Formula, Symmetry, System, Method, Remark, γ_surf [J/m^2], lab value
TlTe3 (thallium telluride), "Im-3m, cubic", (411) facet, r²SCAN+rVV10, perhaps lowered by a distortion, 0.25, -
ZnTe (zinc telluride), "P6_422, hexagonal", (10-10) facet, r²SCAN+rVV10, -, 0.41, "ZnTe (F-43m): surface energy = 0.56 J/m² ((110) face, fracture energy, fracture experiments)"